Computed values

W3CoSi8 (space group Immm)
functional: PBEsol
calculated energy gap: 0.00 eV